With HSE06 on r2SCAN+rVV10 geometries, we obtain for a Pca2_1 HfO₂ (101) slab in vacuum (8 cation layers) (polar axis c, at -3% biaxial strain, bare, faces named by its polarization as cut) (remark: not checked against measurements; the film left that phase as it relaxed, and what it became depends on the search) an excess energy per surface area (mean of both faces, relative to the equally strained crystal) of 1.645 J/m², an energy relative to the bulk monoclinic (P21/c) phase without strain of 599.7 meV per cation and a vacuum level at the polarization's positive face minus that at its negative face of 0.00 eV.

Calculations on a free-standing (001) slab of nonpolar orthorhombic (Pbcn) Hf₀.₅Zr₀.₅O₂ with 2 cation layers (indexed on a 5.0 × 5.7 × 5.2 Å cell, Hf and Zr in alternate planes, bare) with PBEsol on r2SCAN+rVV10 geometries (remark: not checked against measurements; the film left that phase as it relaxed, and what it became depends on the search) yield an excess energy per surface area (mean of both faces, relative to the crystal) of 1.268 J/m², an energy relative to the bulk monoclinic (P21/c) phase of 1261.6 meV per cation and a magnitude of the difference between its faces' vacuum levels of 0.00 eV.

Calculations on a substrate-free ZrO₂ film 4 cation layers thick, cut parallel to the (001) plane of the tetragonal P42/nmc crystal (indexed on a 3.6 × 3.6 × 5.2 Å cell, with 2 H2O taken up on each face per 26 Å² cell) with one-shot HSE06 on r2SCAN+rVV10 orbitals and geometries (remark: not checked against measurements; the film left that phase as it relaxed, and what it became depends on the search) yield an excess energy per surface area (mean of both faces, relative to the crystal and free H2O at 0 K) of -0.067 J/m² and an energy relative to the bulk monoclinic (P21/c) phase and free H2O at 0 K of 69.4 meV per cation.